DFT results

Pb4ZrTi3O12 in I4mm by r²SCAN → spontaneous polarization 100 μC/cm2, ferroelectric switching barrier (upper bound) 35.1 meV atom⁻¹, polar well depth ΔE per atom (upper bound) 35.1 meV atom⁻¹, upper limit of the intrinsic coercive field 6.4 MV/cm, excess energy of the non-polar reference phase over the polar crystal 35.1 meV atom⁻¹
CaGa2O4 in Ama2 by r²SCAN → spontaneous polarization 111 μC/cm2, ferroelectric switching barrier (upper bound) 271 meV atom⁻¹, polar well depth ΔE per atom (upper bound) 271 meV atom⁻¹, upper limit of the intrinsic coercive field 54.2 MV/cm, excess energy of the non-polar reference phase over the polar crystal 271 meV atom⁻¹
Zn(VO)2(PO4)2 in Fdd2 by r2SCAN+U → spontaneous polarization 20.5 μC/cm2, ferroelectric switching barrier (upper bound) 8.7 meV atom⁻¹
ordered PbZr0.2Ti0.8O3 in Cmm2 by r²SCAN → spontaneous polarization 104 μC/cm2, ferroelectric switching barrier (upper bound) 36.6 meV atom⁻¹, polar well depth ΔE per atom (upper bound) 36.6 meV atom⁻¹, upper limit of the intrinsic coercive field 6.4 MV/cm, excess energy of the non-polar reference phase over the polar crystal 36.6 meV atom⁻¹ [experiment: PbZr0.2Ti0.8O3 (alloy, P4mm): spontaneous polarisation = 105 μC/cm² (along c, remanent polarisation, strained epitaxial film on SrRuO3/SrTiO3(001))]